{"formula": "SnCa₃F₂", "sg": "Cmcm", "case": "at 0.5 GPa", "xc": "SG4", "remark": "doubtful", "reciprocal of the direction-averaged inverse hole effective mass [m_e]": 0.530}
{"formula": "YWO4", "sg": "Cmmm", "xc": "LDA", "calculated bandgap energy [eV]": 0.00}
{"formula": "MgNi2Te3", "sg": "P6322", "case": "+1.6% biaxial strain in the (0001) plane", "xc": "r2SCAN", "lattice parameter a [Å]": 7.215, "cell length c [Å]": 5.634, "mass density [g/cc]": 6.858, "⟨dNN⟩ [Å]": 2.739, "smallest first-neighbour distance of tellurium [Å]": 2.700, "longest Te bond length in the first coordination shell [Å]": 2.832}
{"formula": "Lu3Al7", "sg": "Cmmm", "xc": "r2SCAN+SOC", "volume [A^3/atom]": 19.3}
{"formula": "SnHgPb₂S₄", "sg": "R3̄m", "xc": "PBEsol", "volume [A^3/atom]": 23.7}
{"formula": "CuAl2-type In₂Ag", "case": "+0.75% uniaxial strain along [001]", "xc": "LDA", "electronic DOS in a window of about ±0.2 eV centered on the Fermi energy [states/eV per atom]": 0.376}
{"formula": "PbCd4Se5", "sg": "Imm2", "xc": "r2SCAN", "volume [A^3/atom]": 30.8}
{"formula": "In₃Rh₄Sc", "sg": "R3̄m", "xc": "r2SCAN", "lattice parameter a [Å]": 4.534, "cell length c [Å]": 22.10, "mass density [g/cc]": 10.14, "⟨dNN⟩ [Å]": 2.751, "smallest first-neighbour distance of indium [Å]": 2.737, "longest In bond length in the first coordination shell [Å]": 2.799}
{"formula": "Al₃InS₄", "sg": "P6₃mc", "xc": "rev-vdW-DF2", "volume [A^3/atom]": 22.8}
{"formula": "ScGeNO₂", "sg": "Imma", "case": "on the lattice of ScTiNO2", "xc": "PBEsol0", "optical absorption threshold at 10 per micron [eV]": 4.279, "reflectance at 589 nm [%]": 17.17, "refractive index at 589 nm": 2.415, "imaginary refractive index (589 nm)": 0.000, "refractive index at 193 nm": 2.604, "imaginary refractive index (193 nm)": 1.258}
{"formula": "dipotassium pentasulfide", "sg": "C2/m", "xc": "r2SCAN", "E_f [eV/atom]": -0.63, "experiment": "K2S5 (triclinic): formation enthalpy -475 kJ/mol"}
{"formula": "WMo2Se2Te4", "sg": "P-6m2", "xc": "PBEsol+DMFT", "maximum dynamically screened moment of a d shell in the paramagnetic state [Bohr magnetons]": 0.050, "largest instantaneous d-electron local moment [Bohr magnetons]": 1.774}
{"formula": "GaRu₂Mn", "sg": "R3̄m", "case": "-1.5% biaxial strain in the (10-10) plane", "xc": "r2SCAN", "volume [A^3/atom]": 13.0}
{"formula": "Sr₅Ge₃O₈", "sg": "I4mm", "xc": "r2SCAN", "mass density [g/cc]": 5.416, "⟨dNN⟩ [Å]": 2.126, "lattice parameter a [Å]": 8.218, "cell length c [Å]": 7.119, "avg. NN distance at the Sr site (4 neighbors) [Å]": 2.504}
{"formula": "LiC₂O₂", "sg": "C2/m", "xc": "r2SCAN0", "calculated bandgap energy [eV]": 4.68}
{"formula": "gadolinium ditelluride", "sg": "P4/nmm", "case": "+2% uniaxial strain along [001], other dimensions held", "xc": "PBEsol", "net magnetic moment μ [μ_B/atom]": 2.30}
{"formula": "vanadium trichloride", "sg": "C2/m", "xc": "PET-OMat-S (machine-learned potential)", "remark": "doubtful: it includes the strain energy of another functional's geometry", "E_f [eV/atom]": -1.44, "experiment": "VCl3 (R-3): formation enthalpy -573 kJ/mol, or -1.48 eV/atom (298 K)"}
{"formula": "ZnCu₂Ni₂", "sg": "R3̄m", "xc": "HSE06", "net magnetic moment μ [μ_B/atom]": 0.34}
{"formula": "In₂Au", "sg": "I4/mcm", "xc": "r2SCAN", "E_f [eV/atom]": -0.19, "experiment": "In2Au (Fm-3m): formation enthalpy -18 kcal/mol (298.15 K)"}
{"formula": "Ge₃Sc₂Se₃Te₃", "sg": "R3m", "case": "at 1 GPa", "xc": "r2SCAN+rVV10", "electronic DOS in a window of about ±0.4 eV centered on the Fermi energy [states/eV per atom]": 0.207}
{"formula": "CuBiW2O8", "sg": "P1", "case": "at 10 GPa", "xc": "PBEsol", "remark": "doubtful: the gap is so narrow that the bands may be inverted", "reciprocal of the direction-averaged inverse hole effective mass [m_e]": 1.415}
{"formula": "C3H5NTe2", "sg": "P-1", "xc": "HSE06+D3", "calculated minimum vertical band gap [eV]": 2.877}
{"formula": "PbZn₂Se₄", "sg": "I4̄", "xc": "PBE0", "calculated bandgap energy [eV]": 1.43}
{"formula": "PdS", "sg": "P63/mmc", "xc": "LDA", "electronic DOS in a window of about ±0.2 eV centered on the Fermi energy [states/eV per atom]": 0.487}